{"compound": "HfTiWSn", "space_group": "P4mm, no. 99", "method": "DFT (r2SCAN)", "formation energy [eV atom⁻¹]": -0.21}
{"compound": "Ta₂GaB", "space_group": "P6₃/mmc, no. 194", "method": "PET-OMat-S (machine-learned potential)", "formation energy [eV atom⁻¹]": -0.46}